{"formula": "monoclinic HfO2", "sg": "P21/c", "case": "Cd on Hf's site", "xc": "r²SCAN with HSE06 band edges", "remark": "a further charge may be stable", "highest stable defect charge state [e]": 0.00, "q_min (lowest stable charge state) [e]": -2}
{"formula": "AbA BaC structure of the antiparallel (AP) bilayer with ZrS2 above H-MoTe2", "case": "bottom-up stacking notation, uppercase anions, strained into a commensurate 1×1 cell", "xc": "optB86b-vdW", "remark": "not checked against measurements; rough, as the gap is nearly or fully closed; sensitive to the choice of valence shells", "distance from the top atomic plane of the lower layer to the bottom atomic plane of the upper layer [Å]": 3.224}
{"formula": "a-InGaZnO4", "case": "O atom (bonded to 2 In, 1 Ga and 1 Zn; 3.16 Å from the defect) (the higher in coupling of 2 such) at an O vacancy holding one H (charge -1; as H on metal; the missing O was bonded to 1 Ga and 3 Zn; nearest metals Zn at 1.8 Å, Zn at 1.9 Å, Zn at 2.0 Å, Ga at 3.0 Å and In at 3.3 Å)", "xc": "DFT (r2SCAN)", "remark": "such values missed their lab check; a learned potential made the glass; it may ionize in a larger cell; metals trap two of the electrons, and in HSE06 such forms are almost never as stable as charge +1", "¹⁷O quadrupole coupling constant (C_Q) [MHz]": 2.66, "quadrupole asymmetry parameter η": 0.45}
{"formula": "MFM capacitor at 0 V (ferroelectric: tetragonal P4mm BaTiO3 (001), both electrodes: Pt (001))", "case": "TiO2-terminated film of 17 cation planes under -2% biaxial strain, fcc Pt electrodes coherently strained to the film, sharp interfaces, monodomain", "xc": "LDA on r²SCAN+rVV10 geometries", "remark": "the same calculation in r2SCAN+rVV10 missed its lab check; sensitive to the k-mesh; carriers spilled into the film in r2SCAN+rVV10, so barriers and fields reflect a pinned band edge, not the interface; includes any change in the interface's bonding", "change in electron barrier height on polarisation reversal (pointing away from the electrode minus towards it) [eV]": 0.64}
{"formula": "OH adsorbed on Al/Co-terminated CoAl(110)", "case": "0.91 nm² of surface per periodic cell", "xc": "RPBE//rev-vdW-DF2", "remark": "not checked against measurements; lies above a mixture of thinner and denser layers in rev-vdW-DF2", "mean energy of formation per adsorbate from H2O(g) and H2(g) at 6.6 per nm² [eV]": -0.35, "mean energy of formation per adsorbate from H2O(g) and H2(g) at 8.8 per nm² [eV]": -0.35}
{"formula": "C on Si's site near the interface of SiO2 on 4H-SiC(1-100)", "case": "2.0 Å into the 4H-SiC from interface 1, at a site bonded to 4 C", "xc": "TASK", "remark": "one site in one model; the same calculation in HSE06 missed its lab check", "Fermi level above the 4H-SiC VBM at which charge states +1 and 0 have equal formation energy [eV]": 0.47, "Fermi level above the 4H-SiC VBM at which charge states 0 and -1 have equal formation energy [eV]": 2.49}
{"formula": "tetragonal Mg2Ir5ZnB2", "sg": "P4/mbm", "case": "r2SCAN-relaxed structure", "xc": "r²SCAN + spin-orbit coupling + Boltzmann transport with a constant relaxation time", "remark": "the same calculation in r2SCAN missed its lab check on Hall coefficients for a constant mean free path; a component's sign depends on the scattering that is assumed; so anisotropic that a polycrystal's value can lie far from the mean", "ordinary Hall effect (OHE) coefficient in a weak a-axis magnetic field at 295 K (negative for electrons) [×10⁻¹⁰ m³/C]": 0.960, "low-field ordinary Hall coefficient RH at 295 K for B ∥ c [×10⁻¹⁰ m³/C]": 5.53, "orientationally averaged weak-field ordinary Hall coefficient at 295 K [×10⁻¹⁰ m³/C]": 2.48}
{"formula": "clean Cu(111) surface", "case": "reaction [C6H4N3]* + Ru(tmm)(CO)3 → [C6H4N3]Ru(tmm)(CO)2* + CO (Ru(tmm)(CO)3 = tricarbonyl(trimethylenemethane)ruthenium) at a full inhibitor layer of benzotriazole (bound by benzotriazole → C6H4N3* + ½ H2; 4.7 per nm²), less one molecule per cell,, 1.48 nm² periodic slab, gas held at 10 Pa", "xc": "transition-state theory on r²SCAN+rVV10", "remark": "not checked against measurements; with estimated vibrations", "log10(k_des/s⁻¹) of the gaseous product at 250 °C": 4.3, "log10 of the reactive sticking coefficient at 250 °C": -18.3}
{"formula": "OH⁻-induced Si–H bond rupture in SiH(SiH3)2-H (a molecular model of silicon) in aqueous media", "case": "1 further explicit water, etchant at 1 mol/L, associative path", "xc": "ωB97M-V/SMD//B3LYP-D4", "remark": "this method missed its lab check; with so few waters the separated reactants lie too high, so the etchant seems too reactive", "contribution of the gas-phase electronic energy to Δ‡G at T = 25 °C [kJ mol⁻¹]": -113.9, "continuum solvation contribution to ΔG‡ at 25 °C [kJ mol⁻¹]": 113.7, "vibrational zero-point term in the activation Gibbs energy at T = 25 °C [kJ mol⁻¹]": 1.4, "finite-temperature enthalpy correction to the Gibbs free energy barrier (without ZPVE) at 25 °C [kJ mol⁻¹]": -0.4, "contribution of the entropy of activation to ΔG‡ at 25 °C (−TΔS‡) [kJ mol⁻¹]": 40.3}
{"formula": "β-trisilicon tetranitride", "case": "native nitrogen interstitial (N_{i}), spin magnetic moments of 0 and 1 μB in charge states +1 and 0, respectively", "xc": "DD-r²SCAN", "remark": "such barriers missed their lab check, and real ones can be far lower", "classical hole-capture energy barrier from the crossing of the configuration-coordinate curves, initial charge 0 [eV]": 0.08, "Eb (Marcus), hole capture, q = 0 [eV]": 0.05}
{"formula": "the gas-phase dissociative electron attachment e⁻ + NiOBr → NiO⁻ + Br", "xc": "PBE0-D3(BJ)//ωB97X-D3(BJ)", "remark": "not checked against measurements; a ground state's spin is unsure", "0 K thermochemical limit for the reaction [eV]": 1.66}
{"formula": "HfO2 on In-terminated InP(001)", "case": "In atom (bonded to 2 O at 2.12 to 2.14 Å and 2 P at 2.54 to 2.57 Å; 0.6 Å into the InP from the interface) in a stack", "xc": "hybrid DFT (HSE06)", "remark": "one small model of the interface", "indium partial atomic charge (IAO scheme, ground state) [e]": 0.80}
{"formula": "CHCHCHC adsorbed on Ir(211)", "xc": "r²SCAN+rVV10//rev-vdW-DF2", "remark": "the same calculation in rev-vdW-DF2 missed its lab check", "energy of formation from CH4(g) and H2(g) [eV]": 3.25}
{"formula": "substitutional chlorine impurity (Cl_O) in amorphous In-Ga-Zn-O of composition In:Ga:Zn = 1:3:6", "case": "on O site, pre-defect bond distances to Ga/Zn/In = 1.83/2.04/2.13 Å", "xc": "hybrid DFT (HSE06)", "remark": "a learned potential made the glass; not checked against measurements; one site in one model", "ΔE_rxn of O vacancy filling (½Cl2 reference, charge 0 → +1, EF = EC, negative when favored) [eV]": -2.47, "ΔE_rxn of O vacancy filling (½Cl2 reference, charge +2 → +1, EF = EC, negative when favored) [eV]": -2.43}
{"formula": "gaseous La(SH)2⁻", "case": "singlet, anion of: bis(sulfanyl)lanthanum", "xc": "ωB97M-V//ωB97X-D3(BJ)", "remark": "a ground state's spin is unsure", "E(triplet) − E(singlet) [eV]": 0.48}
{"formula": "C diffusion along the coincidence interface of Rh(111) with β-Si3N4(0001)", "case": "matched at 25:3 surface cells, rotated by 30°, Si3N4 strained by 2% and 2%", "xc": "DFT (r2SCAN)", "remark": "this method missed its lab check; an idealized interface", "migration activation energy Em of the C interstitial along [-101] [eV]": 1.55, "migration activation energy Em of the C interstitial along [1-21] [eV]": 1.55}
{"formula": "a-In2O3", "case": "O atom (bonded to 3 In; 2.49 Å from the defect) at interstitial H (charge -1; as a hydroxyl; nearest metals In at 2.5 Å, In at 2.5 Å, In at 2.6 Å, In at 2.8 Å and In at 2.8 Å)", "xc": "HSE06 on r²SCAN geometries", "remark": "such values missed their lab check; a learned potential made the glass; it may ionize in a larger cell; metals trap two of the electrons, and in HSE06 such forms are almost never as stable as charge +1; includes a lasting rearrangement of the glass", "¹⁷O quadrupole coupling constant (C_Q) [MHz]": 3.86}
{"formula": "arsenic-substituted Al0.67Sc0.33N in the wurtzite structure at an anion-site concentration of 4.17%", "case": "relaxed lattice parameters and positions (zero stress), one Al32Sc16N46As2 SQS, no configurational averaging", "xc": "DFT (LDA)", "remark": "the same calculation in r2SCAN+rVV10 missed its lab check", "kt2 (electromechanical coupling) [%]": 15.4}
{"formula": "gas-phase dissociative electron attachment e⁻ + InMe(dmae) → InMe + dmae⁻", "case": "dmae: 2-dimethylaminoethoxo", "xc": "B2GP-PLYP-D3(BJ)//ωB97X-D3(BJ)", "remark": "not checked against measurements", "0 K thermochemical limit for the reaction [eV]": 0.68}
{"formula": "AlCl3 on hydroxyl-covered α-Al2O3 (0001) with μ1-OH and bridging OH densities of 5.1 and 5.1 nm⁻², respectively", "case": "molecular adsorption, coverage 0.73 nm⁻²", "xc": "r²SCAN+rVV10", "remark": "a bond of the surface opens", "surface preparation energy (distortion to the adsorption geometry) [eV]": 4.41, "adsorbate strain energy (distortion/interaction analysis) [eV]": 3.57, "E_int between the deformed adsorbate and surface [eV]": -10.63, "E_ads,nl (nonlocal dispersion part of the adsorption energy) [eV]": -0.62, "ΔZPE_ads [eV]": 0.06, "highest harmonic wavenumber of the adsorbate [cm⁻¹]": 620}
{"formula": "reaction Hf(CH3NCH2)(N(CH3)2)* → Hf(N(CH3)2)* + CH3NCH2* on Hf/N-terminated HfN(100)", "xc": "r²SCAN+rVV10//rev-vdW-DF2", "remark": "this method puts whole depositions too far uphill; the program warned about an electronic state", "energy of reaction with all species adsorbed separately [eV]": 1.28}
{"formula": "tetragonal LiRh2Si2", "sg": "P4/mbm", "case": "r2SCAN-relaxed structure", "xc": "LAK + Boltzmann transport with a constant mean free path", "remark": "the same calculation in r2SCAN missed its lab check; the mean Hall coefficient's sign depends on the scattering that is assumed", "ordinary Hall effect (OHE) coefficient in a weak a-axis magnetic field at 295 K (negative for electrons) [×10⁻¹⁰ m³/C]": 1.89, "low-field ordinary Hall coefficient RH at 295 K for B ∥ c [×10⁻¹⁰ m³/C]": -3.21, "orientationally averaged weak-field ordinary Hall coefficient at 295 K [×10⁻¹⁰ m³/C]": 0.190}
{"formula": "cleavage of the Ta(NH2)–F bond in gas-phase TaF(NH2)", "xc": "CCSD(T)//ωB97X-D3(BJ)", "remark": "not checked against measurements; a ground state's spin is unsure", "BDE at 0 K [eV]": 6.52}
{"formula": "amorphous Si2N2O with 1.7 NH2, 3.4 OH and 3.4 NH per nm²", "case": "band of the bend of NH bonded to two Si (mixed with the antisymmetric Si-N stretch of NH bonded to two Si; 4 modes per cell), 1.2 nm² cell", "xc": "r²SCAN+rVV10", "remark": "not checked against measurements; one small patch, and a learned potential made the glass", "infrared band strength per cell for out-of-plane polarisation [km/mol]": 59}
{"formula": "gas-phase reaction Nb(OMe)5 → Nb(OMe)4 + OMe", "xc": "PBE0-D3(BJ)", "remark": "not checked against measurements", "BDE at 298 K [kJ mol⁻¹]": 354.7, "ΔS(298 K, 1 bar) for the reaction [J/(mol K)]": 189}
{"formula": "monoclinic ZrO2", "sg": "P21/c", "case": "interstitial C, charge +1, spin 1/2, about C1 symmetry, nucleus: Zr with 7 O at 2.07 to 2.37 Å and 1 C at 2.34 Å, 2.34 Å from the atom with the most spin", "xc": "hybrid DFT (HSE06)", "remark": "this charge is never the stable one; the isotropic part is numerically unsure by about 3 MHz; the isotropic part lacks core polarization", "⁹¹Zr isotropic hyperfine coupling constant [MHz]": 9.89}
{"formula": "gaseous Se(vinyl)2", "case": "name: divinylselenium", "xc": "ωB97M-V without VV10//ωB97X-D3(BJ)", "μ [D]": 0.87}
{"formula": "clean Mo(110) surface", "case": "HfCl4 adsorbed on a full inhibitor layer of acetic acid (bound by AcOH → C2H3O* + O* + ½ H2; 3.9 per nm²), cell footprint 1.54 nm²", "xc": "transition-state theory on rev-vdW-DF2//r²SCAN+rVV10", "remark": "not checked against measurements; with estimated vibrations", "Arrhenius Ea for molecular desorption at 250 °C [eV]": 1.33, "lg(k_des/s⁻¹), molecular desorption, T = 150 °C": 1.3, "lg(k_des/s⁻¹), molecular desorption, T = 250 °C": 4.3, "lg(k_des/s⁻¹), molecular desorption, T = 350 °C": 6.4}
{"formula": "Al2(NiPr2)2H4 (solid)", "case": "2 formula units per primitive cell of the C2/c molecular crystal", "xc": "rev-vdW-DF2", "average Al-N bond distance [Å]": 1.979, "intermolecular d_min(H···H) [Å]": 2.27, "intermolecular d_min(C···H) [Å]": 2.89, "intermolecular d_min(C···C) [Å]": 3.51}
{"formula": "zinc-blende GaAs", "sg": "F-43m", "case": "Pt on Ga's site, net spin 2 μB at charge +1 and 3 μB at charge 0", "xc": "DD-r²SCAN", "remark": "the spin is unsure; such values missed their lab check", "spectral width of the emission at T = 0 K (e⁻ capture, initial q = +1) [eV]": 0.10, "emission bandwidth at 0 K for hole capture by a center of charge 0 [eV]": 0.08}
{"formula": "N on O's site with added H near the interface of amorphous HfO2 on amorphous InGaZn4O7", "case": "6.7 Å into the amorphous InGaZn4O7 from interface 1", "xc": "HISS", "remark": "one site in one model; not checked against measurements", "detachment energy of hydrogen as a free atom, with the charge state staying at 0 [eV]": 4.42, "energy released on binding a free H atom, with the Fermi level at the conduction-band minimum of amorphous InGaZn4O7 [eV]": 3.17}
{"formula": "clean Pt(111) surface", "case": "reaction Hf(MeCp)2Me2 → Hf(MeCp)2Me* + Me* (Hf(MeCp)2Me2 = dimethylbis(methylcyclopentadienyl)hafnium), 1.07 nm² periodic slab, gas held at 10 Pa", "xc": "transition-state theory on rev-vdW-DF2//r²SCAN+rVV10", "remark": "this method missed its lab check on sticking probabilities; a lower, reacted state exists; its electronic state is in doubt; with estimated vibrations", "log k (base 10, k in s⁻¹) for the surface reaction from the adsorbed state at 250 °C": 10.9}